Formula  Space group  Theory  Result
NbO₆RuSr₂  I4/m  r²SCAN  interband imaginary permittivity ε″ at 0.5 eV 0.54; interband imaginary permittivity ε″ at 0.75 eV 0.14; interband imaginary permittivity ε″ at 1 eV 0.05; interband imaginary permittivity ε″ at 1.25 eV 0.02; interband imaginary permittivity ε″ at 1.5 eV 0.01; interband imaginary permittivity ε″ at 2 eV 2.0
Bi₂RhY  I4/mmm  r2SCAN+rVV10  interband imaginary permittivity ε″ at 3 eV 12; interband imaginary permittivity ε″ at 5 eV 7.0
BiO₄Pt₂  I4₁/a  r²SCAN  interband imaginary permittivity ε″ at 3 eV 2.8; interband imaginary permittivity ε″ at 5 eV 6.1
La₃PtRh₈  R3̄m  r²SCAN  interband imaginary permittivity ε″ at 3 eV 16; interband imaginary permittivity ε″ at 5 eV 8.5